Task: estimate the vdW-DF3-opt2 result for the neutral carbon interstitial in Al4 Mo2 Sc1 (space group I4/mmm) (28-atom supercell).
Answer: electronic density of states near the Fermi level (within about 0.4 eV) 0.462 states/eV per atom